First-principles data

hcp magnesium (P6_3/mmc) was studied in r2SCAN+rVV10 (remark: without LO-TO splitting), where its highest Γ-point phonon frequency equals 266 cm-1. As measured, it has a highest zone-centre phonon of 241 cm⁻¹ (hcp, 290 K, Γ3+ mode, from force-constant fit to measured phonon data).